DFT results

pristine Mo(110), C atom (bonded to H and 2 C, and to 2 Mo of the surface; one of 2 alike) of intact adsorbed RuCp2, at a coverage of 0.89/nm²
functional: r2SCAN on r2SCAN+rVV10 geometries
remark: partly dissociated, with a bond stretched by over 18%
Q_Bader of C (ground state): -0.37 e
QTAIM charge of C in the presence of the core hole, including the hole's charge: -1.15 e
number of electrons gained by the adsorbate on core-hole formation from Bader analysis, which overestimates the charge transfer: 0.86
range of initial-state C 1s core-level shifts among like atoms (max − min): 0.26 eV